r2SCAN predicts that monoclinic Pd<sub>8</sub>As<sub>2</sub>Se (space group C2/m, #12) has a colour CIELAB (L*) of 76, a colour CIELAB (a*) of 2, a colour CIELAB (b*) of 1 and a colour CIELAB (C*) of 2.

r2SCAN predicts that orthorhombic Mg<sub>6</sub>Rh<sub>5</sub>Sn (space group Immm, #71) has a colour CIELAB (L*) of 84, a colour CIELAB (a*) of -1, a colour CIELAB (b*) of 11 and a colour CIELAB (C*) of 11.